First-principles data

1. NZP-type KZr₂(AsO₄)₃: r²SCAN+rVV10 net magnetization 0.0 μB/atom
2. Ba₄Sb₅Br₂ (I4/mmm): r²SCAN+rVV10 net magnetization 0.0 μB/atom
3. La₂CH (R3̄m): DFT (r2SCAN) net magnetization 0.0 μB/atom
4. Na₂LiGa₃I₁₂ (P2₁/c): r²SCAN+rVV10 net magnetization 0.0 μB/atom
5. NaWO₂N (Pmc2₁): r²SCAN+rVV10 net magnetization 0.0 μB/atom
6. strontium oxide (SrO) (P6₃/mmc): hybrid DFT (HSE06) net magnetization 0.0 μB/atom
7. CaGeTe₂ (R3̄m): r²SCAN+rVV10 net magnetization 0.0 μB/atom
8. RbK₂OI (P4/mmm): r²SCAN+rVV10 net magnetization 0.0 μB/atom
9. potassium borohydride (KBH₄) (R3m): DFT (r2SCAN) net magnetization 0.0 μB/atom
10. KGe₃P (P3m1): DFT (r2SCAN) net magnetization 0.0 μB/atom
11. Ge₃Br₄Cl₂ (P1̄): r²SCAN+rVV10 net magnetization 0.0 μB/atom
12. NaCd₄As₃ (R3̄m): DFT (r2SCAN) net magnetization 0.0 μB/atom
13. Co₂NiBe₃ (P4/nmm): DFT (r2SCAN) (remark: the magnetic order is undecided) net magnetization 0.0 μB/atom
14. HgScI₅ (I4̄): r²SCAN+rVV10 net magnetization 0.0 μB/atom
15. ScAuSi (P6₃mc): DFT (r2SCAN) net magnetization 0.0 μB/atom
16. RbSn(CO₃)F (Cm): DFT (r2SCAN) net magnetization 0.0 μB/atom
17. cubic SrNbO₃: DFT (r2SCAN) net magnetization 0.0 μB/atom
18. Ba₃GeBr₂ (Immm): r²SCAN+rVV10 net magnetization 0.0 μB/atom
19. KBaInBr₄ (Pnma): r²SCAN+rVV10 net magnetization 0.0 μB/atom
20. Al₂TeO₆ (P4₂/mnm): r²SCAN+rVV10 net magnetization 0.0 μB/atom
21. thallium indium diselenide (TlInSe₂) (R3̄m): r²SCAN+rVV10 net magnetization 0.0 μB/atom
22. lithium pyrosilicate (Li₆Si₂O₇) (P4̄2₁m): DFT (r2SCAN) net magnetization 0.0 μB/atom
23. Sc₂Sn₇ (I4̄m2): DFT (r2SCAN) net magnetization 0.0 μB/atom
24. Ta2O5 (C2/m): r²SCAN+rVV10 net magnetization 0.0 μB/atom